Computed values

formula  symmetry  case  functional  result
Hf2WMo3N6  P3m1, trigonal  under 3 GPa pressure  PBEsol  near-Fermi-level density of states (DOS, window half-width ≈ 0.4 eV) 0.383 states/eV per atom
HfTi3Si8  Amm2, orthorhombic  shear strain of +6.75% between the [100] and [010] directions  WC  near-Fermi-level density of states (DOS, window half-width ≈ 0.4 eV) 0.297 states/eV per atom
Pb3Si3C4Ge2  P3m1, trigonal  -2% strain applied along the [1-100] axis  LDA  near-Fermi-level density of states (DOS, window half-width ≈ 0.4 eV) 0.185 states/eV per atom
Nb3AsP2  Cm, monoclinic  (001) plane strained biaxially by +4.5%  PBEsol  near-Fermi-level density of states (DOS, window half-width ≈ 0.4 eV) 0.308 states/eV per atom; strain-induced change in total energy 57.91 meV atom⁻¹; average in-plane normal stress (+ tensile, − compressive) 12.60 GPa